Q: What does r2SCAN+rVV10 give for orthorhombic CuHg2Te3 in Imm2, orthorhombic?
A: The shear modulus is 12 GPa and the Young's modulus is 34 GPa.

Q: What does GGA-PBEsol give for orthorhombic V3GaN in Cmcm, orthorhombic?
A: The shear modulus is 91 GPa and the Young's modulus is 238 GPa.

Task: estimate the r2SCAN+U result for orthorhombic KBaFeO3 in Cmce, orthorhombic.
Answer: shear modulus 23 GPa and Young's modulus 62 GPa

Task: estimate the GGA-PBEsol result for layered hexagonal MgMoN2.
Answer: shear modulus 197 GPa and Young's modulus 473 GPa